{"compound": "amorphous InGaZnO₄ cooled from the melt at 270 K/ps", "system": "Ga atom (bonded to 5 O; 3.89 Å from the defect) at interstitial H (charge -1; as H on metal; nearest metals Ga at 1.7 Å, In at 2.3 Å, Ga at 2.5 Å, Ga at 2.6 Å and Zn at 3.1 Å)", "method": "LAK on r2SCAN geometries", "remark": "such values missed their lab check; a learned potential made the glass; usually not the lowest form at this charge", "⁷¹Ga quadrupole coupling C_Q (eQV_zz/h) [MHz]": -11.5}